Calculated properties

According to DFT-r2SCAN, the AgAlSeS(110) surface in Cc (terminated by Ag over Se and, on the other side, terminated by Se over Al) has a surface energy averaged over both terminations of 0.44 J/m² and a half the trace of the mean surface stress tensor (tensile positive) of 0.1 N/m.
According to r2SCAN+U, the CaFe₂O(BO₃)₂(0001) surface in R32 (terminated by half a layer of Ca over O₃B) has a surface energy of 0.88 J/m².
According to DFT-r2SCAN, the Zn₃BeO₄(110) surface in Pmn2₁ (terminated by BeO over ZnO) has a surface energy of 1.21 J/m².
At the DFT-r2SCAN level, the LaTiGe₃(101̄0) surface in P6₃/mmc (terminated by Ge over La) shows a surface energy of 1.15 J/m².
At the r2SCAN+rVV10 with HSE06 band edges level, hafnium-site tantalum in HfI₄ (hafnium(IV) iodide) in C2/c shows an unpaired electron number in the q = +1 state of 0.00, an unpaired electron number in the q = 0 state of 1 and an unpaired electron number in the q = -1 state of 2.
At the r2SCAN with HSE06 band edges level, scandium-site iron in Ba₃Sc₄O₉ in R3̄m (6c lattice site at (0, 0, 0.28) in reduced coordinates) (remark: further charges may be stable) shows a ZPL energy for hole capture by the -1 charge state of 3.42 eV, a structural relaxation energy after a defect of charge -1 captures a hole of 0.83 eV, a ⟨ħω⟩ (h⁺ capture, initial q = -1) of 69 meV, a lower bound on the HR factor for hole capture at charge -1 of 12.0, a classical NMP hole-capture barrier (initial charge state -1) of 2.01 eV and a luminescence band maximum for radiative capture of a hole by the defect with charge -1 of 2.58 eV.
At the DFT-HSE06 level, the (001) surface of AgCuCdSiSe4 in I-4 (ending in Cu (out of AgCu) over 2 Se, from the bulk band edges) shows an ionization potential of 5.53 eV.
At the r2SCAN+U level, a disordered solid solution of GdTi₀.₅Cr₀.₅O₃ in Pnma shows a heat of mixing of 5.3 meV atom⁻¹, an interaction parameter of mixing Ω_mix of 0.106 eV per shared site, a net magnetic spin moment μ_spin of 1.00 μB/atom, a ρ_calc of 7.34 g cm⁻³ and a unit-cell volume increase over the Vegard value of 0.2 %.
At the DFT-HSE06 level, the BaP₄Te₂(100) surface in Pnma (terminated by Te over Ba, from the bulk band edges) shows an electron affinity χ of 3.32 eV.
According to DFT-HSE06, the BaBi₂O₆(101̄1) surface in P3̄1m (terminated by O over O and Bi, from the bulk band edges) has an electron affinity χ of 5.42 eV.
According to DFT-r2SCAN, the Y₅ScMg₄(001) surface in P4/mmm (terminated by Y over Mg, Y, Mg and Y) has a WF of 2.99 eV.
At the r2SCAN with HSE06 band edges level, oxygen-site chlorine in zinc aluminate spinel in Fd3̄m (growth conditions most conducive to defect formation) (remark: further charges may be stable) shows an E_f(q = +1, EF = E_VBM) of -0.81 eV.